DFT results

compound, symmetry, theory, elastic stiffness constant C11 [GPa], elastic stiffness constant C12 [GPa], elastic stiffness constant C13 [GPa], elastic stiffness constant C33 [GPa], elastic stiffness constant C44 [GPa], elastic stiffness constant C66 [GPa]
La₂AuGa₁₀, "I4/mmm, tetragonal", r2SCAN, 102, 76.0, 53.7, 140, 52.5, 38.1